tetragonal Sr2NbTiO6 (P4/mmm, No. 123) | PBE | ΔH_f -3.03 eV atom⁻¹